Computed values

Formula; System; Method; Remark; Result
Se vacancy with added F near the interface of h-BN on monolayer WSe2; interface 1, 1.6 Å deep in the monolayer WSe2; HSE06+D3(BJ); "one site in one model; includes a wider rearrangement of the stack; not checked against measurements"; "energy gain on capture of a free F atom (positive if bound) without change of the charge state 0 4.12 eV; energy gain on capture of a free F atom (positive if bound) without change of the charge state -1 3.80 eV; energy gain on capture of a free F atom (positive if bound) without change of the charge state -2 3.79 eV; F binding energy vs. the free atom, positive when bound, EF at the 1L-WSe2 VBM 4.88 eV; energy released on binding a free F atom, Fermi level at the middle of the monolayer WSe2 band gap 4.12 eV; Eb relative to an isolated F atom (positive if bound), EF at the conduction-band minimum of monolayer WSe2 3.80 eV"
Si-site C complexed with F in the vicinity of the interface between SiO2 and basal-plane 4H-SiC; depth 3.2 Å in the 4H-SiC, SiO2 on Si-face (0001), interface 1; HISS; "one site in one model; its depth differs with its charge; not checked against measurements"; "energy gain on capture of a free F atom (positive if bound) without change of the charge state +1 2.89 eV; energy gain on capture of a free F atom (positive if bound) without change of the charge state 0 0.86 eV; energy gain on capture of a free F atom (positive if bound) without change of the charge state -1 1.46 eV; energy released on binding a free F atom with the Fermi level in the middle of the 4H-SiC band gap 1.02 eV; binding energy with respect to free atomic fluorine for a Fermi level at the 4H-SiC conduction-band edge (positive means favourable) 1.37 eV"